compound & space group & case & functional & remark & ΔE_sub [eV] \\
\hline
NbWSe3Te & No. 156 & Sb substitutional on Te (site 2 of 2), 1/6 substitution & rVV10 & - & 1.10 \\
β-MgMoO4 & - & W substitutional on Mo (site 2 of 2), 1/4 substitution & LDA & doubtful: it includes the strain energy of another functional's geometry & -0.58 \\
CaLa2Ni4Ga2 & No. 12 & Cu substitutional on Ni (4-fold site), 1/12 substitution & r2SCAN & - & 0.22 \\
Mg3Nb2O8 & C2/m & S substituting for O (next to 1 Nb), 1 in 16 & r2SCAN & - & 3.62 \\
MgZnGaAl2 & No. 107 & In substitutional on Al, 1/10 substitution & AM05 & doubtful: it includes the strain energy of another functional's geometry & 0.36 \\
MgSiO3 post-perovskite & No. 63 & C substitutional on O (site 2 of 2), 1/36 substitution & MACE-MPA-0+D3(BJ) (machine-learned potential) & - & 8.06 \\
TaMo3Ge7Si & No. 6 & Mn substitutional on Mo (next to 9 Ge), 1/6 substitution & PBEsol & - & 0.72 \\
Sb2S2Se & R3m & O substituting for Se, 1 in 7 & r2SCAN+D3(BJ) & - & -1.03 \\
Cu2C3S3 & No. 2 & Be substitutional on S (site 1 of 3), 1/12 substitution & PET-OMat-S (machine-learned potential) & - & 1.68 \\
NaCl-type KH & - & Cs substitutional on K, 1/16 substitution & PBEsol & - & 0.22 \\
γ-MoC & No. 187 & Si substitutional on C, 1/18 substitution & r2SCAN & - & 2.78 \\
LaAsO4 & No. 88 & P substitutional on As, 1/10 substitution & r2SCAN & doubtful: the cell isn't fully relaxed & -3.69 \\
In5GaP5As & No. 8 & Se substitutional on P (site 5 of 5), 1/15 substitution & MACE-MPA-0 (machine-learned potential) & - & -0.29 \\
La4Ge3 & No. 220 & Si substitutional on Ge, 1/12 substitution & optB88-vdW & doubtful: it includes the strain energy of another functional's geometry & 0.39 \\
AlB2-type VB2 & P6/mmm & Cl substituting for B, 1 in 16 & PET-OMAD-S (machine-learned potential) & - & 8.16 \\
MgLaSn2 & No. 121 & Sr substitutional on La (12-fold site), 1/8 substitution & PBEsol & - & 0.73 \\